Simulation summary

[r2SCAN meta-GGA] Zn5S2SeTe2 (space group R3m), (11-20) surface, 6.0 Å film: VBM depth below vacuum = 5.86 eV
[DFT (PBEsol)] SiSn (space group #164), (10-10) slab, 3.7 Å film, hydrogen-capped: VBM depth below vacuum = 4.87 eV